amorphous InGaZnO4, In atom (bonded to 5 O; 3.85 Å from the defect) at interstitial H (charge +1; as a hydroxyl; nearest metals Ga at 2.3 Å, In at 2.7 Å, In at 2.8 Å, Ga at 2.8 Å and In at 3.0 Å) / HSE06 on r2SCAN geometries (remark: such values missed their lab check, which had only other elements; a learned potential made the glass) / ¹¹⁵In nuclear quadrupole coupling constant (C_Q) 351 MHz